Compound & Space group & Method & Result \\
\hline
tetragonal La2GaAlO6 & I4/m & MACE-MPA-0 (machine-learned potential) & atomic volume 11.6 Å^3/atom \\
orthorhombic Ti2TaVSi4 & Pmmm & r²SCAN & E_f -0.40 eV/atom \\